Calculated properties

Formula & Space group & Theory & Formation energy [eV/atom] \\
\hline
VMo2Se2Te4 & P3m1 & r2SCAN+rVV10 & -0.46 \\